Relaxed structures from a DFT study of SiH3CH3 adsorbed on Si-terminated Mo3Si(110) precovered with 3.7 N(CH3)2 per nm²

They can include metastable forms and reference structures, such as a clean host or a free molecule. Learned potentials proposed many of the starting structures, and made any amorphous part.

A slab (C11H36Mo48N5Si25), relaxed in rev-vdW-DF2 with the first 32 atoms held:
125
Lattice="11.9807 0 0 -3.9936 11.2955 0 0 0 27.5" pbc="T T F"
Si 5.99 0 6
Si 9.984 1.412 6
Si 1.997 2.824 6
Si 5.99 4.236 6
Si -1.997 5.648 6
Si 1.997 7.06 6
Si 5.99 8.472 6
Si -1.997 9.884 6
Mo 0.499 0.706 6.865
Mo 3.494 0.706 6.865
Mo -0.499 3.53 6.865
Mo 8.486 3.53 6.865
Mo 4.493 6.354 6.865
Mo 7.488 6.354 6.865
Mo 0.499 9.178 6.865
Mo 3.494 9.178 6.865
Mo 7.987 0.706 7.729
Mo 5.99 2.118 7.729
Mo 3.994 3.53 7.729
Mo 1.997 4.942 7.729
Mo 0 6.354 7.729
Mo -1.997 7.766 7.729
Mo 7.987 9.178 7.729
Mo 5.99 10.589 7.729
Mo 1.498 2.118 8.594
Mo 10.483 2.118 8.594
Mo 6.489 4.942 8.594
Mo 9.485 4.942 8.594
Mo 2.496 7.766 8.594
Mo 5.491 7.766 8.594
Mo -1.498 10.589 8.594
Mo 1.498 10.589 8.594
Si 11.971 0.009 9.442
Si 3.997 1.403 9.443
Si 7.995 2.831 9.43
Si 0.01 4.235 9.442
Si 4.008 5.649 9.427
Si 7.972 7.061 9.425
Si 3.979 9.886 9.448
Si -0.003 8.467 9.454
Mo 9.393 0.652 10.319
Mo 6.556 0.782 10.318
Mo 5.478 3.407 10.305
Mo 2.569 3.597 10.319
Mo 1.454 6.319 10.331
Mo -1.454 6.406 10.325
Mo -2.541 9.091 10.317
Mo 6.5 9.275 10.331
Mo 1.99 0.7 11.138
Mo 9.977 3.541 11.126
Mo 7.993 4.94 11.145
Mo 5.978 6.362 11.116
Mo -0.018 10.584 11.115
Mo 0.02 2.135 11.156
Mo 3.987 7.778 11.163
Mo 1.994 9.158 11.18
Mo 0.485 4.929 12.043
Mo 3.569 5.07 11.991
Mo 8.393 7.634 11.986
Mo 7.549 10.655 12.037
Mo 4.383 2.004 12.139
Mo -0.459 7.798 12.11
Mo 4.396 10.515 12.242
Mo 7.579 2.212 12.272
Si 5.96 0.078 12.624
Si 10.009 1.355 12.641
Si 5.933 4.162 12.633
Si 2.012 2.925 12.729
Si -2.05 9.836 12.714
Si -1.983 5.67 12.841
Si 6.002 8.486 12.811
Si 1.951 7.047 12.905
H 7.416 2.292 14.085
N 3.086 2.424 14.148
N -1.235 8.967 14.117
H 4.553 10.454 14.051
H 2.368 0.447 14.312
H 0.548 10.105 14.285
Si 7.935 0.699 14.411
H -0.167 4.176 14.437
N 9.936 5.128 14.53
H 6.164 5.836 14.496
N 6.248 7.953 14.491
H 3.601 8.829 14.532
H 3.659 4.434 14.554
H 8.936 7.947 14.553
N 2.278 7.212 14.651
H 10.473 3.084 14.799
H 4.619 6.602 14.842
C -0.123 9.501 14.907
C 2.709 1.261 14.961
C -1.128 4.11 14.983
H 8.102 6.017 14.978
C 5.704 6.699 15.004
C 3.552 3.469 15.074
H 1.234 5.455 15.116
C -2.136 8.297 15.065
H 7.076 9.796 15.066
H 6.675 0.355 15.184
H 8.096 4.244 15.153
C 8.709 5.161 15.292
C 2.971 8.322 15.272
H 0.435 8.655 15.32
H 3.581 0.929 15.544
H 4.536 3.192 15.489
H -1.633 7.425 15.512
C 6.544 8.941 15.516
H 10.197 0.931 15.596
C 1.66 6.33 15.62
H 1.891 1.521 15.662
H 2.286 9.075 15.706
H -0.494 10.112 15.748
C 9.132 0.984 15.862
H 2.832 3.593 15.903
H -2.435 9.004 15.861
H 5.627 9.332 15.999
H -0.921 4.219 16.066
H 5.916 6.613 16.082
H 3.612 7.964 16.098
H 0.845 6.825 16.189
H 8.929 1.97 16.309
H 7.182 8.506 16.305
H 8.928 5.264 16.373
H 2.408 5.984 16.36
H 8.919 0.219 16.625

A slab (C11H36Mo48N5Si25), relaxed in rev-vdW-DF2 with the first 32 atoms held:
125
Lattice="11.9807 0 0 -3.9936 11.2955 0 0 0 27.5" pbc="T T F"
Si 5.99 0 6
Si 9.984 1.412 6
Si 1.997 2.824 6
Si 5.99 4.236 6
Si -1.997 5.648 6
Si 1.997 7.06 6
Si 5.99 8.472 6
Si -1.997 9.884 6
Mo 0.499 0.706 6.865
Mo 3.494 0.706 6.865
Mo -0.499 3.53 6.865
Mo 8.486 3.53 6.865
Mo 4.493 6.354 6.865
Mo 7.488 6.354 6.865
Mo 0.499 9.178 6.865
Mo 3.494 9.178 6.865
Mo 7.987 0.706 7.729
Mo 5.99 2.118 7.729
Mo 3.994 3.53 7.729
Mo 1.997 4.942 7.729
Mo 0 6.354 7.729
Mo -1.997 7.766 7.729
Mo 7.987 9.178 7.729
Mo 5.99 10.589 7.729
Mo 1.498 2.118 8.594
Mo 10.483 2.118 8.594
Mo 6.489 4.942 8.594
Mo 9.485 4.942 8.594
Mo 2.496 7.766 8.594
Mo 5.491 7.766 8.594
Mo -1.498 10.589 8.594
Mo 1.498 10.589 8.594
Si 11.969 0.007 9.444
Si 3.997 1.403 9.444
Si 7.994 2.83 9.428
Si 0.01 4.235 9.442
Si 4.011 5.65 9.429
Si 7.97 7.06 9.424
Si 3.978 9.887 9.447
Si -0.003 8.468 9.452
Mo 9.394 0.652 10.319
Mo 6.555 0.783 10.316
Mo 5.479 3.409 10.306
Mo 2.571 3.596 10.319
Mo 1.456 6.317 10.33
Mo -1.451 6.408 10.321
Mo -2.544 9.091 10.316
Mo 6.497 9.274 10.337
Mo 1.988 0.698 11.14
Mo 9.978 3.54 11.123
Mo 7.992 4.941 11.141
Mo 5.978 6.366 11.128
Mo -0.022 10.582 11.118
Mo 0.023 2.135 11.158
Mo 3.99 7.782 11.161
Mo 1.993 9.158 11.177
Mo 0.491 4.927 12.046
Mo 3.57 5.068 11.992
Mo 8.385 7.638 11.985
Mo 7.544 10.651 12.041
Mo 4.381 2 12.138
Mo -0.459 7.803 12.107
Mo 4.397 10.518 12.239
Mo 7.58 2.214 12.267
Si 5.958 0.082 12.62
Si 10.011 1.358 12.639
Si 5.934 4.16 12.635
Si 2.018 2.927 12.734
Si -2.059 9.826 12.718
Si -1.979 5.666 12.815
Si 5.989 8.481 12.844
Si 1.949 7.039 12.895
H 7.411 2.3 14.075
N 3.094 2.41 14.149
N -1.259 8.944 14.122
H 4.541 10.458 14.055
H 2.347 0.442 14.305
H 0.492 10.12 14.321
Si 7.956 0.715 14.407
H 5.643 6.018 14.449
H 2.607 9.364 14.443
H -0.087 4.401 14.508
N 9.921 5.121 14.492
H 8.924 7.882 14.539
H 3.709 4.403 14.568
N 2.284 7.301 14.618
N 6.242 8.032 14.554
H 7.957 5.756 14.719
H 10.674 3.164 14.868
C -0.166 9.489 14.93
C 2.705 1.248 14.956
C -1.053 4.234 15.022
H 7.095 9.9 15.019
C 3.585 3.436 15.081
C -2.156 8.249 15.056
C 2.812 8.546 15.143
H 6.702 0.378 15.192
H 8.216 4.074 15.221
C 8.672 5.087 15.21
H 1.548 5.424 15.185
C 5.765 6.818 15.194
H 3.901 8.522 15.294
H 0.407 8.651 15.339
H 3.576 0.898 15.532
H 4.568 3.136 15.485
H -1.639 7.384 15.5
C 6.589 9.058 15.521
H 10.225 0.978 15.574
C 1.9 6.355 15.644
H 1.896 1.515 15.664
H 4.794 6.952 15.704
C 9.162 1.031 15.845
H -0.561 10.081 15.774
H 2.875 3.565 15.917
H -2.47 8.945 15.855
H 6.484 6.485 15.963
H 5.697 9.458 16.042
H -0.901 4.408 16.105
H 2.344 8.79 16.114
H 8.958 2.027 16.269
H 8.806 5.413 16.262
H 2.749 6.111 16.313
H 1.084 6.754 16.284
H 7.264 8.646 16.293
H 8.956 0.285 16.628

A slab (C11H36Mo48N5Si25), relaxed in rev-vdW-DF2 with the first 32 atoms held:
125
Lattice="11.9807 0 0 -3.9936 11.2955 0 0 0 27.5" pbc="T T F"
Si 5.99 0 6
Si 9.984 1.412 6
Si 1.997 2.824 6
Si 5.99 4.236 6
Si -1.997 5.648 6
Si 1.997 7.06 6
Si 5.99 8.472 6
Si -1.997 9.884 6
Mo 0.499 0.706 6.865
Mo 3.494 0.706 6.865
Mo -0.499 3.53 6.865
Mo 8.486 3.53 6.865
Mo 4.493 6.354 6.865
Mo 7.488 6.354 6.865
Mo 0.499 9.178 6.865
Mo 3.494 9.178 6.865
Mo 7.987 0.706 7.729
Mo 5.99 2.118 7.729
Mo 3.994 3.53 7.729
Mo 1.997 4.942 7.729
Mo 0 6.354 7.729
Mo -1.997 7.766 7.729
Mo 7.987 9.178 7.729
Mo 5.99 10.589 7.729
Mo 1.498 2.118 8.594
Mo 10.483 2.118 8.594
Mo 6.489 4.942 8.594
Mo 9.485 4.942 8.594
Mo 2.496 7.766 8.594
Mo 5.491 7.766 8.594
Mo -1.498 10.589 8.594
Mo 1.498 10.589 8.594
Si -0.004 0.022 9.434
Si 4.006 1.401 9.445
Si 8.003 2.833 9.446
Si -0.007 4.232 9.432
Si 4.012 5.645 9.443
Si -0.004 8.473 9.43
Si 3.984 9.873 9.432
Si 7.97 7.063 9.454
Mo 9.398 0.641 10.313
Mo 6.582 0.765 10.303
Mo 5.491 3.442 10.344
Mo 2.546 3.592 10.314
Mo 1.457 6.295 10.316
Mo -1.468 6.41 10.322
Mo -2.558 9.127 10.328
Mo 6.508 9.288 10.308
Mo 1.997 0.713 11.144
Mo 0.03 2.13 11.13
Mo 3.987 7.758 11.149
Mo 2 9.154 11.138
Mo -0.037 10.572 11.138
Mo 9.981 3.551 11.157
Mo 7.993 4.944 11.184
Mo 6.001 6.344 11.155
Mo 4.446 2.061 12.032
Mo 0.464 4.895 12.003
Mo 3.537 4.986 12.011
Mo -0.463 7.811 11.997
Mo 8.466 7.737 12.052
Mo 7.55 10.66 12.057
Mo 7.584 2.179 12.237
Mo 4.379 10.484 12.245
Si 5.954 0.052 12.599
Si 10.008 1.341 12.616
Si 6.044 8.546 12.672
Si 2.038 2.875 12.824
Si -1.953 5.682 12.85
Si 5.978 4.208 12.86
Si 1.952 6.984 12.855
Si -1.996 9.839 12.853
H 7.459 2.236 14.063
H 4.427 10.33 14.052
Si 7.908 0.638 14.399
H 3.882 0.023 14.467
H 0.696 0.875 14.491
N 1.7 2.72 14.546
H 9.491 3.382 14.518
H 6.59 6.57 14.45
N 2.214 7.406 14.544
N 5.854 4.605 14.584
N -1.831 5.369 14.584
H 0.549 8.686 14.607
N -1.82 10.097 14.595
H 3.984 6.29 14.72
H -0.338 2.252 14.921
C 0.673 1.826 15.043
H 2.848 4.405 15.046
H -1.127 7.309 14.968
H 4.973 2.754 15.071
H 8.572 8.795 15.071
H 2.069 9.438 15.15
H 6.63 0.362 15.161
C 6.492 5.76 15.188
C 3.472 7.136 15.201
H 4.159 8.012 15.155
C 1.485 8.494 15.155
C -0.821 10.946 15.218
C 9.776 4.145 15.253
H 10.188 0.754 15.544
C 5.552 3.563 15.547
C 2.05 3.783 15.474
C -1.35 6.379 15.507
H 7.504 5.531 15.569
C -2.745 9.525 15.56
H 2.72 0.525 15.717
H 1.192 4.448 15.695
C 9.133 0.794 15.842
H 10.614 3.763 15.865
H 8.923 4.297 15.945
H 6.472 3.113 15.977
H -0.427 6.044 16.02
H 5.891 6.13 16.039
H -3.38 10.303 16.028
H -0.259 10.381 15.986
H 0.83 1.622 16.117
H 1.234 8.256 16.208
H -2.11 6.596 16.282
H 3.309 6.891 16.269
H 8.952 1.719 16.409
H 2.409 3.355 16.429
H 4.959 3.974 16.384
H -2.193 9.017 16.372
H 4.936 11.238 16.512

A slab (C11H36Mo48N5Si25), relaxed in rev-vdW-DF2 with the first 32 atoms held:
125
Lattice="11.9807 0 0 -3.9936 11.2955 0 0 0 27.5" pbc="T T F"
Si 5.99 0 6
Si 9.984 1.412 6
Si 1.997 2.824 6
Si 5.99 4.236 6
Si -1.997 5.648 6
Si 1.997 7.06 6
Si 5.99 8.472 6
Si -1.997 9.884 6
Mo 0.499 0.706 6.865
Mo 3.494 0.706 6.865
Mo -0.499 3.53 6.865
Mo 8.486 3.53 6.865
Mo 4.493 6.354 6.865
Mo 7.488 6.354 6.865
Mo 0.499 9.178 6.865
Mo 3.494 9.178 6.865
Mo 7.987 0.706 7.729
Mo 5.99 2.118 7.729
Mo 3.994 3.53 7.729
Mo 1.997 4.942 7.729
Mo 0 6.354 7.729
Mo -1.997 7.766 7.729
Mo 7.987 9.178 7.729
Mo 5.99 10.589 7.729
Mo 1.498 2.118 8.594
Mo 10.483 2.118 8.594
Mo 6.489 4.942 8.594
Mo 9.485 4.942 8.594
Mo 2.496 7.766 8.594
Mo 5.491 7.766 8.594
Mo -1.498 10.589 8.594
Mo 1.498 10.589 8.594
Si 4.01 1.401 9.441
Si 8.007 2.82 9.444
Si -0.004 4.229 9.431
Si 4.011 5.644 9.427
Si 7.964 7.059 9.43
Si -0.007 8.482 9.434
Si 3.986 9.881 9.437
Si -0.007 0.018 9.452
Mo 9.434 0.628 10.333
Mo 6.592 0.756 10.312
Mo 5.493 3.436 10.34
Mo 2.555 3.597 10.311
Mo 1.458 6.303 10.304
Mo -1.465 6.411 10.308
Mo -2.578 9.122 10.322
Mo 6.498 9.299 10.307
Mo 2.003 0.722 11.145
Mo 5.988 6.325 11.144
Mo 3.981 7.758 11.138
Mo 0.042 2.137 11.156
Mo 9.979 3.544 11.167
Mo 7.988 4.925 11.167
Mo 2.001 9.154 11.152
Mo -0.019 10.586 11.156
Mo 4.447 2.069 12.037
Mo 0.466 4.912 11.986
Mo 3.548 5.022 12.001
Mo 8.4 7.638 11.98
Mo -0.473 7.811 11.999
Mo 7.591 2.191 12.233
Mo 7.595 10.684 12.153
Mo 4.394 10.486 12.272
Si 5.969 0.072 12.623
Si 10.022 1.336 12.649
Si 6.027 8.534 12.631
Si -2.017 9.786 12.74
Si 2.061 2.934 12.829
Si -1.941 5.693 12.827
Si 5.966 4.204 12.885
Si 1.95 7.01 12.854
H 7.485 2.239 14.049
N -3.189 10.161 14.135
H 4.438 10.341 14.084
Si 7.964 0.663 14.407
H 1.346 0.882 14.413
H -0.143 3.665 14.42
H 5.807 6.734 14.493
H 8.389 8.085 14.451
H 1.008 9.145 14.52
N 1.821 2.952 14.571
H 8.796 3.839 14.64
N 5.951 4.635 14.609
N 9.948 5.586 14.589
N 2.086 7.338 14.576
H 3.253 5.618 14.926
H -1.008 7.402 14.862
C 1.084 0.006 15.01
H 3.702 2.145 15.015
H 7.392 6.158 15.048
C 8.371 9.045 14.996
C 6.305 5.959 15.094
H 6.713 0.379 15.211
C 0.612 3.431 15.188
C 1.648 8.566 15.203
H 5.658 2.652 15.252
C 9.381 4.474 15.318
C -1.322 6.519 15.441
C 2.908 6.527 15.448
H 7.343 9.211 15.359
H 10.189 1.33 15.494
C 2.85 2.618 15.525
H 2.508 9.208 15.487
H 0.19 0.237 15.613
C 5.99 3.62 15.646
H -2.079 11.062 15.701
C 9.211 0.95 15.815
H 10.159 3.852 15.797
H 0.797 4.344 15.787
H 3.802 7.085 15.789
H 0.182 2.67 15.873
H -0.413 6.07 15.884
H -2.927 8.961 15.86
H 3.213 3.515 16.061
H 7.006 3.477 16.062
H 8.721 4.837 16.128
H 5.974 6.072 16.141
H 1.073 8.352 16.126
H 2.473 1.909 16.288
H -1.974 6.853 16.272
H 5.368 11.286 16.336
H 2.345 6.219 16.353
H 8.774 1.661 16.534
H 5.329 3.901 16.487

A slab (C11H36Mo48N5Si25), relaxed in rev-vdW-DF2 with the first 32 atoms held:
125
Lattice="11.9807 0 0 -3.9936 11.2955 0 0 0 27.5" pbc="T T F"
Si 5.99 0 6
Si 9.984 1.412 6
Si 1.997 2.824 6
Si 5.99 4.236 6
Si -1.997 5.648 6
Si 1.997 7.06 6
Si 5.99 8.472 6
Si -1.997 9.884 6
Mo 0.499 0.706 6.865
Mo 3.494 0.706 6.865
Mo -0.499 3.53 6.865
Mo 8.486 3.53 6.865
Mo 4.493 6.354 6.865
Mo 7.488 6.354 6.865
Mo 0.499 9.178 6.865
Mo 3.494 9.178 6.865
Mo 7.987 0.706 7.729
Mo 5.99 2.118 7.729
Mo 3.994 3.53 7.729
Mo 1.997 4.942 7.729
Mo 0 6.354 7.729
Mo -1.997 7.766 7.729
Mo 7.987 9.178 7.729
Mo 5.99 10.589 7.729
Mo 1.498 2.118 8.594
Mo 10.483 2.118 8.594
Mo 6.489 4.942 8.594
Mo 9.485 4.942 8.594
Mo 2.496 7.766 8.594
Mo 5.491 7.766 8.594
Mo -1.498 10.589 8.594
Mo 1.498 10.589 8.594
Si 3.99 1.407 9.436
Si 7.975 2.827 9.435
Si -0.008 4.241 9.416
Si 3.99 5.651 9.446
Si 7.981 7.071 9.444
Si 3.989 9.872 9.445
Si -3.993 11.294 9.425
Si 0.01 8.478 9.451
Mo 9.404 0.643 10.298
Mo 6.552 0.768 10.336
Mo 5.427 3.462 10.343
Mo 2.548 3.606 10.306
Mo 1.44 6.285 10.341
Mo -1.455 6.462 10.308
Mo -2.53 9.102 10.336
Mo 6.529 9.255 10.34
Mo -0.005 2.116 11.118
Mo 9.967 3.545 11.125
Mo 7.974 4.965 11.122
Mo 2 0.687 11.155
Mo 5.962 6.344 11.159
Mo 3.976 7.756 11.168
Mo 2 9.185 11.162
Mo 0.012 10.588 11.151
Mo 4.408 1.987 12.031
Mo 0.37 4.807 12.002
Mo 7.57 10.74 12.015
Mo 7.553 2.271 12.075
Mo 3.537 5.014 12.144
Mo 8.379 7.685 12.086
Mo 4.438 10.467 12.125
Mo -0.38 7.906 12.16
Si 9.935 1.359 12.645
Si -1.951 5.752 12.648
Si 2.037 2.873 12.666
Si 5.981 8.511 12.74
Si 6.097 0.085 12.776
Si 5.95 4.226 12.752
Si 1.939 7 12.751
Si -2.066 9.802 12.773
N 2.675 5.995 14.149
N 3.304 10.768 14.137
N 6.72 3.422 14.229
N 6.999 8.187 14.238
N -1.092 9.013 14.169
H 8.486 4.585 14.347
H 2.592 8.784 14.265
H 0.344 10.571 14.268
H 6.586 6.143 14.449
H 4.466 7.051 14.359
H 0.8 5.032 14.484
H 7.348 10.269 14.532
H 4.947 2.313 14.648
H 7.974 1.405 14.651
H -2.521 7.546 14.699
C 3.112 9.524 14.883
C -0.175 9.87 14.932
H 1.237 0.491 15.047
H -0.466 2.973 15.022
C 7.846 3.972 14.996
C 1.716 5.316 15.03
C 3.786 6.456 14.977
C 7.879 0.414 15.101
C 6.871 6.997 15.073
C 7.193 9.348 15.118
C 5.736 2.87 15.178
C -1.692 8.099 15.152
H 4.097 9.127 15.171
H 8.887 0.07 15.393
H 8.463 3.157 15.412
H 2.161 4.398 15.448
H 4.332 5.586 15.377
H -0.932 7.369 15.483
H 0.558 9.241 15.457
H 7.831 6.778 15.567
H -0.735 10.454 15.687
H 5.254 3.684 15.752
H 7.491 4.582 15.845
H 3.432 7.062 15.834
H 8.064 9.205 15.773
H 6.303 9.497 15.761
H 2.533 9.704 15.808
H 6.221 2.195 15.896
H 1.418 5.99 15.858
H 6.118 7.138 15.872
H 7.256 0.464 16.013
H 10.589 1.85 16.039
C -0.482 2.47 16.001
H -2.042 8.655 16.041
Si 1.039 1.391 16.222
H 2.278 2.21 16.406
H -0.554 3.232 16.792
H 0.89 0.534 17.444

A slab (C11H36Mo48N5Si25), relaxed in rev-vdW-DF2 with the first 32 atoms held:
125
Lattice="11.9807 0 0 -3.9936 11.2955 0 0 0 27.5" pbc="T T F"
Si 5.99 0 6
Si 9.984 1.412 6
Si 1.997 2.824 6
Si 5.99 4.236 6
Si -1.997 5.648 6
Si 1.997 7.06 6
Si 5.99 8.472 6
Si -1.997 9.884 6
Mo 0.499 0.706 6.865
Mo 3.494 0.706 6.865
Mo -0.499 3.53 6.865
Mo 8.486 3.53 6.865
Mo 4.493 6.354 6.865
Mo 7.488 6.354 6.865
Mo 0.499 9.178 6.865
Mo 3.494 9.178 6.865
Mo 7.987 0.706 7.729
Mo 5.99 2.118 7.729
Mo 3.994 3.53 7.729
Mo 1.997 4.942 7.729
Mo 0 6.354 7.729
Mo -1.997 7.766 7.729
Mo 7.987 9.178 7.729
Mo 5.99 10.59 7.729
Mo 1.498 2.118 8.594
Mo 10.483 2.118 8.594
Mo 6.49 4.942 8.594
Mo 9.485 4.942 8.594
Mo 2.496 7.766 8.594
Mo 5.491 7.766 8.594
Mo -1.498 10.59 8.594
Mo 1.498 10.59 8.594
Si 7.993 2.829 9.423
Si -0.004 4.233 9.441
Si 3.987 5.659 9.436
Si 7.991 7.061 9.427
Si 3.982 9.872 9.438
Si 3.979 1.408 9.458
Si 0.003 8.484 9.451
Si -3.982 11.288 9.457
Mo 9.429 0.62 10.287
Mo 6.547 0.764 10.319
Mo 5.445 3.461 10.317
Mo 2.528 3.607 10.339
Mo 1.413 6.287 10.313
Mo -1.408 6.428 10.314
Mo -2.533 9.104 10.345
Mo 6.514 9.249 10.341
Mo -0.001 2.106 11.128
Mo 9.993 3.533 11.137
Mo 7.982 4.956 11.121
Mo 5.989 6.356 11.135
Mo 1.987 9.181 11.135
Mo 1.993 0.704 11.217
Mo 4.002 7.775 11.162
Mo 0.003 10.599 11.169
Mo 7.56 2.234 11.984
Mo 3.595 5.034 12.013
Mo 8.38 7.65 12.002
Mo 4.46 2.081 12.062
Mo 4.418 10.488 12.105
Mo 7.494 10.609 12.1
Mo 0.42 4.811 12.153
Mo -0.419 7.894 12.167
Si 9.925 1.322 12.638
Si 6.028 0.088 12.747
Si -1.934 5.722 12.652
Si 1.937 6.976 12.662
Si 2.047 2.87 12.768
Si 6.007 4.202 12.81
Si -2.089 9.83 12.77
Si 5.977 8.501 12.874
N 1.158 3.769 14.148
N 3.194 10.866 14.119
N -1.241 8.945 14.163
H -0.503 2.456 14.262
H 2.587 8.843 14.295
H 0.398 10.263 14.328
H 8.289 5.084 14.409
H 4.847 6.306 14.38
N 6.48 4.024 14.521
H 7.642 1.606 14.555
H 2.879 4.931 14.603
H 9.024 7.747 14.571
N 5.972 8.06 14.598
C 0.094 3.104 14.915
C 3.011 9.645 14.912
C 7.63 0.622 15.049
H 4.801 2.829 14.96
C -0.25 9.661 14.976
C 1.991 4.515 15.105
C -2.071 8.154 15.087
H 7.16 9.711 15.118
C 7.662 4.575 15.153
C 5.178 6.995 15.17
H 3.989 9.322 15.288
H 8.652 0.407 15.405
H -0.571 3.862 15.366
C 5.574 3.418 15.48
H 1.417 5.356 15.53
H -1.487 7.303 15.48
H 0.361 8.931 15.53
H 8.266 3.773 15.626
C 6.566 8.918 15.6
H 0.536 2.491 15.72
H 4.274 7.373 15.693
H -0.747 10.333 15.702
H 2.351 9.834 15.777
H 6.947 0.667 15.917
H 2.324 3.85 15.924
H 7.406 5.302 15.948
H 5.763 6.428 15.914
H -2.409 8.782 15.928
H 0.846 0 16.007
H 5.066 4.183 16.102
H 6.123 2.749 16.166
H 5.796 9.404 16.238
H 7.226 8.342 16.278
H 10.63 1.778 17.191
H 10.11 0.103 17.487
Si 0.612 0.258 17.461
C 10.845 0.87 17.772
H 1.618 1.266 17.916
H -3.133 10.281 18.206
H 10.698 1.102 18.837

A slab (C10H30Mo48N5Si24), relaxed in rev-vdW-DF2 with the first 32 atoms held:
117
Lattice="11.9807 0 0 -3.9936 11.2955 0 0 0 27.5" pbc="T T F"
Si 5.99 0 6
Si 9.984 1.412 6
Si 1.997 2.824 6
Si 5.99 4.236 6
Si -1.997 5.648 6
Si 1.997 7.06 6
Si 5.99 8.472 6
Si -1.997 9.884 6
Mo 0.499 0.706 6.865
Mo 3.494 0.706 6.865
Mo -0.499 3.53 6.865
Mo 8.486 3.53 6.865
Mo 4.493 6.354 6.865
Mo 7.488 6.354 6.865
Mo 0.499 9.178 6.865
Mo 3.494 9.178 6.865
Mo 7.987 0.706 7.729
Mo 5.99 2.118 7.729
Mo 3.994 3.53 7.729
Mo 1.997 4.942 7.729
Mo 0 6.354 7.729
Mo -1.997 7.766 7.729
Mo 7.987 9.178 7.729
Mo 5.99 10.589 7.729
Mo 1.498 2.118 8.594
Mo 10.483 2.118 8.594
Mo 6.489 4.942 8.594
Mo 9.485 4.942 8.594
Mo 2.496 7.766 8.594
Mo 5.491 7.766 8.594
Mo -1.498 10.589 8.594
Mo 1.498 10.589 8.594
Si 0.006 0.016 9.434
Si 8.001 2.836 9.437
Si -0.008 4.227 9.439
Si 4.003 5.65 9.442
Si 7.979 7.061 9.45
Si -0.001 8.482 9.442
Si 3.981 9.867 9.434
Si 3.998 1.404 9.451
Mo 9.418 0.617 10.31
Mo 6.555 0.786 10.309
Mo 5.458 3.464 10.337
Mo 2.533 3.587 10.322
Mo 1.454 6.296 10.315
Mo -1.463 6.409 10.32
Mo -2.546 9.129 10.336
Mo 6.539 9.266 10.309
Mo 0.005 2.107 11.138
Mo 9.974 3.534 11.148
Mo 3.986 7.77 11.148
Mo 2.004 9.175 11.147
Mo 1.997 0.711 11.157
Mo 7.987 4.939 11.162
Mo 5.999 6.349 11.151
Mo -0.009 10.596 11.157
Mo 0.459 4.888 12.006
Mo 3.517 4.991 12.012
Mo 8.472 7.721 12.046
Mo -0.463 7.811 12.006
Mo 4.457 2.09 12.053
Mo 7.526 2.183 12.082
Mo 4.449 10.522 12.11
Mo 7.537 10.637 12.074
Si 6.041 0.07 12.674
Si 9.945 1.343 12.657
Si 6.041 8.527 12.678
Si 2.017 2.857 12.836
Si 5.962 4.233 12.843
Si -1.956 5.664 12.839
Si 1.941 6.992 12.849
Si -1.981 9.849 12.854
H 7.484 6.125 14.437
H 0.712 0.8 14.453
N 1.603 2.701 14.545
H 9.354 3.358 14.48
N 2.234 7.404 14.543
H -0.072 11.293 14.466
N 6.109 4.536 14.576
N -1.82 5.299 14.563
N -1.767 10.056 14.6
H 3.973 6.237 14.67
H 0.589 8.7 14.67
H -0.41 2.096 14.913
C 0.632 1.737 15.023
H -1.038 7.205 14.976
H 4.222 7.962 15.045
H 2.151 9.47 15.048
H 4.963 2.846 15.087
H 2.612 4.468 15.064
C 6.739 5.718 15.136
H 8.645 8.731 15.075
C 9.696 4.094 15.22
C 3.508 7.112 15.153
C 1.563 8.529 15.152
C -0.789 10.932 15.217
H 6.009 6.52 15.356
C 1.891 3.761 15.496
C -1.343 6.292 15.508
C 5.503 3.671 15.575
C -2.681 9.469 15.565
H 2.736 0.52 15.686
H 10.504 3.643 15.824
H 0.984 4.335 15.765
H 8.86 4.306 15.911
H -3.327 10.236 16.036
H -0.232 10.394 16.007
H 0.804 1.521 16.092
H 7.244 5.468 16.085
H -0.472 5.918 16.079
H 6.274 3.238 16.241
H 4.787 4.229 16.207
H -2.135 6.558 16.235
H 3.389 6.904 16.233
H 1.399 8.347 16.232
H 2.317 3.341 16.427
H -2.121 8.966 16.374
